Calculations on aqueous [VO2(C6H5O2)(OH)]⁻ (tetrahedral, singlet, ligand bound by 1 phenolic O, protonated at phenolic O; ligand, in any protonation state: catecholate) with ωB97M-V/SMD//B3LYP-D4 with no outer waters yield a Wiberg bond order from V to the ligand's phenolic O of 0.66, a Wiberg bond index (WBI) of the V–oxo bond of 1.71 and a Wiberg index for the vanadium–hydroxide bond of 0.78.